First-principles data

When a nanosheet of ClCrP (ΔL/L0 = +3% along the in-plane direction orthogonal to a shortest lattice vector, other dimensions clamped) is calculated with PBEsol (remark: doubtful), the ionisation energy is 6.12 eV. When AlB₇N₈ (P-6m2, hexagonal) is calculated with r2SCAN+D3(BJ), the computed lowest direct bandgap is 3.299 eV. When AgAu2Sn (Pmm2) (+3.6% uniaxial strain along [010]) is calculated with LDA, the DOS within ~0.2 eV of EF is 0.295 states/eV per atom. We ran PBE on Ga₃Hf₅ (P6₃/mcm, hexagonal) ((0001) in-plane biaxial strain of -1.2%) and found that its DOS within ~0.4 eV of EF is 0.671 states/eV per atom. When C₄Nb₅TiW₂ (Pm, monoclinic) (under uniaxial strain of +1.6% in the [001] direction, other dimensions fixed) is calculated with PET-MAD-S 1.6 (machine-learned potential), the strain-induced change in total energy is 3.874 meV/atom and the uniaxial stress (tension positive) is 5.794 GPa. When FeBi (Cmcm) is calculated with PET-OMat-S (machine-learned potential) (remark: not the ground state; doubtful: it relaxed to a cell whose proportions differ from the given one's by over 8%), the V/N is 20.8 Å³/atom. When Li2BaMgP2O8 (P-3) is calculated with PBE, the electron effective mass m* is 0.49 m_0. When N₂NbZr (P-1, triclinic) is calculated with PBEsol, the V/N is 11.1 Å³/atom.